First-principles data

Task: estimate the PBEsol+DMFT result for B2 RuAl in Pm-3m (uniaxially strained by -4.5% along [111]).
Answer: largest local d moment surviving at long times in the paramagnet 0.133 μ_B, max. d-shell μ_inst 1.396 μ_B and quasiparticle mass renormalisation 1.204

Task: estimate the PBEsol result for BaSr2Sc3Sn3H3 in R32.
Answer: heat of formation -0.56 eV atom⁻¹

Task: estimate the PET-OMat-S (machine-learned potential) result for Ti4W in R-3m.
Answer: lowest optical phonon frequency at Γ (imaginary shown as negative) 34.92 cm^-1

Task: estimate the r²SCAN result for Sr2ScAlO6 in Fm-3m (at the lattice parameters of Sr2TiAlO6).
Answer: D(E) averaged from about 0.2 eV below to about 0.2 eV above E_F 0.748 states/eV per atom

Q: What does LDA give for InPO4 in I41/amd (remark: without LO-TO splitting)?
A: The maximum zone-center phonon frequency (no LO-TO splitting) is 1063 cm^-1.

Q: What does HSE06 give for IrPtGeSi in Pmn2_1?
A: The heat of formation is -0.74 eV atom⁻¹.

Task: estimate the PBEsol result for YInSTe in R3m (remark: without LO-TO splitting).
Answer: maximum zone-center phonon frequency (no LO-TO splitting) 229 cm^-1

Task: estimate the r²SCAN result for PbHg2TeSSe in P2_1.
Answer: mean atomic volume 31.8 Å^3/atom